Computed values

* SnO2 [Fd-3m], (001) slab, 8.9-Å-thick slab: PET-OMAD-S (machine-learned potential) surface energy 0.9 J/m²
* Au5Ag2Cu [I4/mmm], (100) slab, 8.0-Å-thick slab: EAM (force field) surface energy 1.1 J/m²
* Ti4RhAg [P4/mmm], (110) slab, 8.5-Å-thick slab: HISS (remark: doubtful: it includes the strain energy of another functional's geometry) surface energy 2.3 J/m²
* MgNi2Al [Fm-3m], (110) slab, 4.1-Å-thick slab: PET-OMat-S (machine-learned potential) surface energy 1.2 J/m²
* Ba2IrNiZn6 [R-3m], (11-20) slab, 6.6-Å-thick slab: GGA-PBEsol surface energy 1.0 J/m²
* In6N3PAs2 [P31m], (10-10) slab, 17.3-Å-thick slab: GGA-PBEsol surface energy 0.1 J/m²
* Cu2NiAsS4 [I-42m], (100) surface, 5.2 Å film: vdW-DF-C09 (remark: doubtful: it includes the strain energy of another functional's geometry) surface energy 0.8 J/m²
* LiTaCoGa [F-43m], (110) slab, 6.2-Å-thick slab: r²SCAN surface energy 2.2 J/m²
* IrNiO4 [P2/c], (001) slab, 5.0-Å-thick slab: GGA-PBEsol (remark: doubtful) surface energy 1.2 J/m²
* AgAl [Fd-3m], (001) slab, 8.0-Å-thick slab: r²SCAN surface energy 1.1 J/m²
* PdCuAsO [P4/nmm], (100) slab, 7.8-Å-thick slab: r²SCAN surface energy 0.6 J/m²
* HfTaW2Si2 [Fmm2], (110) surface, 6.5 Å film: HISS (remark: doubtful: it includes the strain energy of another functional's geometry) surface energy 2.6 J/m²